Simulation summary

## surface-hydroxylated m-HfO<sub>2</sub>(-111) (2.3 OH_t and 2.3 OH_br per nm²), surface Hf atom (bonded to 6 O, and to Cl of the adsorbate; 1.6 Å below the adsorbate-free surface's top heavy atom; one of 2 alike) beside the adsorbed product of the step O-H* + Si(nPr)Cl3 → O-Si(nPr)Cl2* + HCl, θ = 0.76 nm⁻²
r²SCAN ΔSCF on r²SCAN+rVV10 geometries results
remark: its lab check passed, but had no case like this; its calibration, in a metal, may not carry over; the product may have lower forms; less sure for a transition metal in a compound
core-level Hf 4f7/2 binding energy (from the vacuum level of the adsorbate-free surface, calibrated to one measured line): 21.55 eV